- Sc2O3 glass, one Ar atom, at one cell's lowest site, centred 2.06 Å from the nearest atom of the undisturbed glass, closest contact Ar to O 2.53 Å, at rest: r²SCAN+rVV10 (remark: a learned potential made the glass; bonds of the glass change) atoms-in-molecules (AIM) charge on argon -0.04 e, Δr_max of the host atoms 1.42 Å, energy cost of deforming the glass 1.22 eV, strain energy remaining after removal of the gas 0.45 eV
- ZrSi2 (Cmcm), interstitial Ar, most stable site, Ar takes a site of Si and pushes that atom out, Ar next to 2 Zr and 7 Si, host Si displaced off the lattice sites: DFT (r2SCAN) partial charge on argon from Bader analysis -0.23 e, Ar Bader volume 15.7 Å3